{"formula": "PrRh2Si2", "sg": "No. 139", "case": "(1 0 0) surface plane, 6.1 Å thick layer", "xc": "PBEsol+U", "net magnetization [μB per atom]": 0.43}
{"formula": "Nb2CN", "sg": "No. 187", "case": "neutral C_{N} defect, supercell of 32 atoms", "xc": "SOGGA", "near-Fermi-level density of states (DOS, window half-width ≈ 0.4 eV) [states/eV per atom]": 0.416}
{"formula": "V11Fe", "sg": "No. 12", "xc": "DFT-r2SCAN", "lattice constant a [Å]": 7.260, "b [Å]": 12.43, "unit-cell parameter c [Å]": 4.202}
{"formula": "Pd7ZnSb2As2", "sg": "I4/mmm", "xc": "DFT-PBEsol", "V/N [Å3/atom]": 18.4}
{"formula": "MgZnSi2O6", "sg": "No. 15", "case": "Cd_{Zn} defect, site fraction 1/4", "xc": "DFT-HSE06", "calculated widest gap in the density of states around EF [eV]": 5.569, "calculated energy gap between occupied and unoccupied states [eV]": 5.569}
{"formula": "Ba6IrPt2", "sg": "No. 148", "case": "La_{Ba} defect, site fraction 1/24", "xc": "DFT-HSE06", "near-Fermi-level density of states (DOS, window half-width ≈ 0.4 eV) [states/eV per atom]": 0.559}
{"formula": "TiNb3Ni4", "sg": "No. 107", "xc": "PET-OMat-S (machine-learned potential)", "vt (polycrystal) [km/s]": 2.657, "θD from elastic constants [K]": 365.6}
{"formula": "MgAu8Ga2", "sg": "P-1", "xc": "MS-B86bl", "remark": "doubtful", "near-Fermi-level density of states (DOS, window half-width ≈ 0.4 eV) [states/eV per atom]": 0.250}